With PBEsol, we obtain for Ti4FeRh in P4/mmm a stiffness matrix element C33 of 252.4 GPa, a stiffness matrix element C44 of 75.07 GPa, a ν_VRH of 0.302, a longitudinal sound speed in the polycrystalline material of 6.370 km/s, a transverse wave speed c_T in a polycrystalline solid of 3.392 km/s and a Θ_D (elastic) of 465.3 K.
With PBEsol, we obtain for AlAg₂BO₄ in I4̄, tetragonal a stiffness matrix element C33 of 184.2 GPa, a stiffness matrix element C44 of 41.84 GPa, a ν_VRH of 0.386, a longitudinal sound speed in the polycrystalline material of 5.876 km/s, a transverse wave speed c_T in a polycrystalline solid of 2.537 km/s and a Θ_D (elastic) of 386.6 K.
With PBEsol, we obtain for BaMgAu₂Zn intermetallic in I4̄m2, tetragonal a stiffness matrix element C33 of 79.72 GPa, a stiffness matrix element C44 of 25.83 GPa, a ν_VRH of 0.350, a longitudinal sound speed in the polycrystalline material of 3.084 km/s, a transverse wave speed c_T in a polycrystalline solid of 1.481 km/s and a Θ_D (elastic) of 174.0 K.
With PBEsol, we obtain for Zr3Co2Cu3 in P-62m a stiffness matrix element C33 of 188.3 GPa, a stiffness matrix element C44 of 63.74 GPa, a ν_VRH of 0.349, a longitudinal sound speed in the polycrystalline material of 5.131 km/s, a transverse wave speed c_T in a polycrystalline solid of 2.471 km/s and a Θ_D (elastic) of 333.8 K.
Calculations on Sc4Rh2CuZn in R-3m with PBEsol yield a stiffness matrix element C33 of 185.2 GPa, a stiffness matrix element C44 of 37.78 GPa, a ν_VRH of 0.344, a longitudinal sound speed in the polycrystalline material of 5.229 km/s, a transverse wave speed c_T in a polycrystalline solid of 2.547 km/s and a Θ_D (elastic) of 333.2 K.
With PBEsol, we obtain for Pt₃Ag₂ intermetallic in R3̄m, rhombohedral a stiffness matrix element C33 of 310.6 GPa, a stiffness matrix element C44 of 40.93 GPa, a ν_VRH of 0.359, a longitudinal sound speed in the polycrystalline material of 4.199 km/s, a transverse wave speed c_T in a polycrystalline solid of 1.969 km/s and a Θ_D (elastic) of 264.7 K.
Calculations on Pb₃P₂Se₆ in P3̄, trigonal with r²SCAN yield a stiffness matrix element C33 of 57.92 GPa, a stiffness matrix element C44 of 17.83 GPa, a ν_VRH of 0.351, a longitudinal sound speed in the polycrystalline material of 2.976 km/s, a transverse wave speed c_T in a polycrystalline solid of 1.426 km/s and a Θ_D (elastic) of 155.6 K.
Calculations on CoAl₆Si₂ (cobalt aluminum silicide) in P6̄2m, hexagonal with HSE06 yield a stiffness matrix element C33 of 200.5 GPa, a stiffness matrix element C44 of 68.61 GPa and a ν_VRH of 0.212.